Within harmonic transition-state theory on RPBE//rev-vdW-DF2, *CH₂C + *O → *CHC + *OH on Rh(100) is found to have a log₁₀(k_1/s⁻¹), forward step, per site with θ = 1 for each adsorbed reactant, T = 200 °C of 4.1, a log₁₀(k_1/s⁻¹), forward step, per site with θ = 1 for each adsorbed reactant, T = 300 °C of 5.6, a log₁₀(k_1/s⁻¹), forward step, per site with θ = 1 for each adsorbed reactant, T = 400 °C of 6.7 and a 300 °C reverse rate constant per site at unit coverages, log10(k/s⁻¹) of 3.9.
the reaction Co(iPr-dad)2* → Co(CH3CH(CH3)NCHCNCH(CH3)CH3)(iPr-dad)* + H* on Si-terminated CoSi2(111) precovered with 4.0 CH3 per nm² (1.49 nm² cell, iPr-dad: 1,4-diisopropyl-1,4-diazabutadiene) was studied in RPBE//rev-vdW-DF2 (remark: the layer rearranges into a higher form than its reference, and a lower one may exist; the reactant is unbound in this method, so this means little), where its activation energy from the adsorbed reactant equals 1.42 eV.
Within rev-vdW-DF2, an ordered monolayer of the carboxylic acid C5H10O2 (R-COOH → RCOO* + H*, R = butyl, H* on a surface anion) on bare α-Al₂O₃(1-102) slab (4.11 molecules per nm², 1 per cell) (remark: this kind of calculation missed its lab check; such changes were mostly too negative) is found to have a ΔΦ (vacuum level shift, no band bending) of -1.47 eV.
Pr-doped monoclinic Hf₀.₅Zr₀.₅O₂ (P21/c) with Pr on 18.8% of cation sites and charge-compensating vacancies on 4.69% of O sites (stress-free, one quasi-random Hf13Zr13Pr6O61 cell) was studied in r²SCAN (remark: the monoclinic phase is strongly distorted), where its mean static relative permittivity at constant strain equals 20.1, its smallest principal component of the clamped static dielectric tensor equals 17.2, its intermediate principal value of the clamped static dielectric tensor equals 20.3 and its highest principal static relative permittivity at constant strain equals 22.8.
polar orthorhombic (Pca21) ZrO2 with In on 6.25% of the cation sites and compensating vacancies on 1.56% of the O sites ((001) film at -2% biaxial strain, one quasi-random Zr30In2O63 cell, uniform polarization reversal with the polar and spacer layers swapping roles) was studied in HSE06 on r2SCAN+rVV10 geometries, where its theoretical E_g (at the transition state) equals 5.17 eV.
The Gaᵢ-N_O associate in β-Ga₂O₃ [C2/m, #12] (in its lowest form at each charge) was studied in DD-r2SCAN (remark: not checked against measurements), where its relaxation volume ΔV_rel of the 0 charge state equals 21.1 Å^3, its dE_f/dε for biaxial strain in the (001) plane, tension positive, q = 0 equals -290 meV/% and its formation energy change per unit tensile strain under [100] uniaxial stress, defect charge 0 equals -67 meV/%.
A Ga atom (bonded to 5 O at 1.85 to 2.03 Å) in amorphous Ga-Zn oxide (Ga:Zn = 2:1) (defect-free, quenched sample 7) was studied in r²SCAN (remark: such values missed their lab check; a learned potential made the glass), where its gallium-71 quadrupolar coupling C_Q equals 15.6 MHz and its EFG asymmetry parameter η equals 0.36.
the dissociation of adsorbed CH₃C(CH₂)O into adsorbed CH₃C(CH)O and H on W(110) was studied in harmonic transition-state theory on rev-vdW-DF2 (remark: this method missed its lab check on barriers), where its log₁₀ of the forward rate constant k_f (s⁻¹) at 200 °C equals 9.8, its log₁₀ of the forward rate constant k_f (s⁻¹) at 300 °C equals 10.4, its log₁₀ of the forward rate constant k_f (s⁻¹) at 400 °C equals 10.9 and its 300 °C reverse rate constant per site at unit coverages, log10(k/s⁻¹) equals 4.3.
The point defect Cr_B in Al₇BN₈ [Cm, #8] (an ordered alloy) was studied in DD-RSH-CAM, where its d_min(Cr–N), q = +1 equals 1.87 Å, its chromium displacement from the lattice site in the +1 charge state equals 0.11 Å, its d_min(Cr–N), q = 0 equals 1.97 Å, its chromium displacement from the lattice site in the 0 charge state equals 0.17 Å, its d_min(Cr–N), q = -1 equals 2.06 Å and its chromium displacement from the lattice site in the -1 charge state equals 0.15 Å.
An In atom (bonded to 6 O; to 5 O without the defect; 3.75 Å from the defect) at interstitial H (charge -1; as H on metal; nearest metals Zn at 1.6 Å, Ga at 1.8 Å, Zn at 2.9 Å, Ga at 3.0 Å and Ga at 3.3 Å) in amorphous indium gallium zinc oxide with an atomic ratio of In:Ga:Zn = 1:1:2 was studied in HSE06 on r2SCAN geometries (remark: such values missed their lab check, which had only other elements; a learned potential made the glass; usually not the lowest form at this charge; includes a lasting rearrangement of the glass), where its ¹¹⁵In C_Q equals 114 MHz.
Within vdW-DF2, MoO2Cl2 adsorbed on bare Ni(100) (coverage 1.04 per nm², reacted: split into MoO2Cl (on Ni) and Cl (on Ni), 1 Mo-Cl bond opened) (remark: the same calculation in r2SCAN+rVV10 missed its lab check; other products may be lower) is found to have a ΔE_ads, reactive, from the gas phase (exothermic < 0) of -2.26 eV.
Within optB88-vdW//rev-vdW-DF2, Si2H6 adsorbed on Si-terminated IrSi(011) (axes b < a < c) precovered with 2.5 CH2CHCH2 per nm² (1.57 nm² cell) (remark: the same calculation in rev-vdW-DF2 missed its lab check on clean surfaces; it may split as it lands; an adsorbed state may be short-lived; it binds differently on the clean surface) is found to have a shift in adsorption energy vs. the clean surface (positive if weaker) of 0.00 eV.
an adlayer of Cp on Si/Ti-terminated C54-TiSi2(131) (axes a < b < c) (1.84 nm² cell) was studied in RPBE//rev-vdW-DF2 (remark: not checked against measurements), where its integral formation energy per adsorbate at 3.8 nm⁻², CH₄(g)/H₂(g) references equals 6.67 eV and its integral formation energy per adsorbate at 4.3 nm⁻², CH₄(g)/H₂(g) references equals 6.97 eV.
A gain peak (mostly the O-H stretch of weakly hydrogen-bonded OH bonded to Si) in the infrared difference spectrum (after less before, reacting groups only, field normal to the surface, 20 cm-1 line width) of the step O-SiMe3* + SiH2Cl2 → O-SiH2Cl* + SiMe3Cl (earlier: SiMe3(NMe2) binds at O-H and loses NMe2 as HNMe2) on α-cristobalite SiO₂(101) with a single-silanol density of 4.9 nm⁻² (1.6 nm² cell) was studied in r2SCAN+rVV10 (remark: such values missed their lab check in r2SCAN+rVV10; the product may have lower forms), where its harmonic wavenumber equals 3743 cm-1.
Within PBE0-D3(BJ)//ωB97X-D3(BJ), the reactant complex of the gas-phase protolysis VCl4 + (CH3)3CNH2 → V((CH3)3CNH)Cl3 + HCl (doublet) (remark: not checked against measurements) is found to have an enthalpy at 298 K with respect to the infinitely separated reactants of -71.2 kJ/mol.
Within HSE06, the H interstitial near the SiO₂/4H-SiC(11-20) interface (6.8 Å into the 4H-SiC from interface 1, bonded to 1 C + 1 Si at charge +1, bonded to 4 Si at charge -1, Fermi level at the VBM of 4H-SiC, against H2 molecules) (remark: one site in one model; not checked against measurements) is found to have an E^f (q = +1) of 0.59 eV and an E^f (q = 0) of 2.99 eV.